{"compound": "cubic Ti2MoAl", "space_group": "Fm-3m, no. 225", "method": "GGA-PBE", "energy of formation [eV/atom]": -0.31}
{"compound": "tetragonal Tl2BaCl4", "space_group": "I4/mmm, no. 139", "method": "r²SCAN+rVV10", "energy of formation [eV/atom]": -1.95}
{"compound": "LiMgN", "space_group": "I-4", "method": "r²SCAN", "energy of formation [eV/atom]": -0.76}
{"compound": "tetragonal La2ZnAs4", "space_group": "I-4m2, no. 119", "method": "r²SCAN", "energy of formation [eV/atom]": -1.08}
{"compound": "ZrAs", "space_group": "Pnma", "method": "GGA-PBE", "energy of formation [eV/atom]": -0.93}
{"compound": "rhombohedral La2Al3I12Br3", "space_group": "R-3c, no. 167", "method": "r²SCAN", "energy of formation [eV/atom]": -1.24}
{"compound": "TlCrSe2", "space_group": "R-3m", "method": "r²SCAN", "energy of formation [eV/atom]": -0.71}
{"compound": "epsilon-Cu3Sn", "space_group": "Pmmn", "method": "r²SCAN", "energy of formation [eV/atom]": 0.03, "expt.": "formation enthalpy = -32.8 kJ/mol (orthorhombic Cu3Ti type)"}
{"compound": "monoclinic TaBr5", "space_group": "C2/m, no. 12", "method": "rev-vdW-DF2", "energy of formation [eV/atom]": -0.92, "expt.": "TaBr5 (phase not stated): formation enthalpy = -598.3 kJ/mol (single crystal, 298 K)"}
{"compound": "MgGa2SiN4", "space_group": "Pmn21", "method": "GGA-PBE", "energy of formation [eV/atom]": -0.79}
{"compound": "orthorhombic BeMnCl4", "space_group": "Cmcm, no. 63", "method": "r²SCAN+U+rVV10", "energy of formation [eV/atom]": -1.59}
{"compound": "tetragonal Na2PdSn2", "space_group": "I41/a, no. 88", "method": "r²SCAN", "energy of formation [eV/atom]": -0.29}